Computed values

[HSE06 on r2SCAN geometries] InGaZnO4 (amorphous), In atom (neighbours O at 2.12, 2.15, 2.17, 2.17 and 2.31 Å; nearest metal Zn at 3.09 Å; 4.99 Å from the defect) at an O vacancy (charge +1; the missing O was bonded to 2 In and 1 Ga; nearest metals Ga at 1.9 Å, In at 2.1 Å, In at 3.0 Å, Ga at 3.7 Å and Ga at 3.7 Å) (remark: a learned potential made the glass; it may ionize in a larger cell; this form is never the stable one in HSE06): net s spin on the atom (in its PAW sphere) = 0.007 electrons, net p spin on the atom (in its PAW sphere) = 0.002 electrons, net d spin on the atom (in its PAW sphere) = 0.001 electrons
[RPBE + transition-state theory with r2SCAN vibrations] cubic W [Im-3m, cubic] (remark: the same calculation in r2SCAN missed its lab check on diffusion in compounds, but not in pure metals): Arrhenius activation energy at 300 °C of the net-transport (not tracer) diffusivity of W = 4.87 eV, log10 of the net-transport (not tracer) diffusivity of W in cm²/s at 100 °C = -67.1, log10 of the net-transport (not tracer) diffusivity of W in cm²/s at 300 °C = -44.1, log10 of the net-transport (not tracer) diffusivity of W in cm²/s at 400 °C = -37.7
[DD-PBE0 on HSE06 geometries] monoclinic HfO2 [P21/c], interstitial H next to interstitial O, charge 0, spin 1/2, about C1 symmetry, nucleus: Hf with 8 O at 2.04 to 2.30 Å, 2.18 Å from the atom with the most spin (remark: this charge is never the stable one): net spin on the atom (in its Voronoi cell) = -0.008 electrons
[ωB97M-V//ωB97X-D3(BJ)] Br atom elimination from PtBr(CO)2 upon gas-phase electron capture to leave the Pt(CO)2⁻ anion (remark: not checked against measurements): thermochemical threshold energy at 0 K = 0.78 eV